First-principles data

La substituting for Sr in Sr2RuAlO6 [Fm-3m] (1 in 8) was studied in r²SCAN (remark: not the ground state), where its substitution energy E_sub equals -2.27 eV.

Within MACE-MPA-0+D3(BJ) (machine-learned potential), a niobium dopant on a zirconium site (Nb(Zr)) in half-Heusler ZrPdGe [F-43m, cubic] (1 in every 8 substituted) is found to have a substitution energy E_sub of 1.51 eV.

A tin dopant on a germanium site (Sn(Ge)) (site 2 of 7) in Y4Ge7 [P21, monoclinic] (1 in every 28 substituted) was studied in HSE (remark: doubtful: the cells may differ in a second way, such as a distortion that only some of them made, so their differences needn't come from the stated change), where its substitution energy E_sub equals 0.38 eV.

An iridium dopant on a silicon site (Ir(Si)) (site 1 of 3) in beta′-Mg9Si5 (1 in every 10 substituted) was studied in GGA-PBEsol, where its substitution energy E_sub equals 0.30 eV.